DFT results

SiH3(NMe2) adsorbed on Si(111), with one F on each top Si atom (molecular adsorption, coverage 0.87 nm⁻²) was studied in r2SCAN+rVV10 (remark: an idealized termination), where its d_min(Si_ads···F_surf), nonbonded equals 2.93 Å, its largest-magnitude change in Si-H bond length on adsorption (signed) equals 0.030 Å and its largest-magnitude change in Si-N bond length on adsorption (signed) equals -0.015 Å.